First-principles data

the aqueous oxidation of the Si-Si bond of Si(OSiH3)(SiH3)(OH)-SiH3 (a cluster model of silicon with oxygen) by peracetic acid (with 3 extra water molecules treated explicitly, 1 mol L⁻¹ etchant, oxidation via a multistep mechanism) was studied in r²SCAN-D4/SMD//B3LYP-D4 (remark: this method missed its lab check), where its Gibbs free energy barrier at 25 °C (largest rise from the reactants or any preceding minimum) equals 53.8 kJ/mol and its log10 of the pseudo-first-order Eyring rate constant per bond in s⁻¹ at 25 °C and 1 mol/L etchant equals 3.4.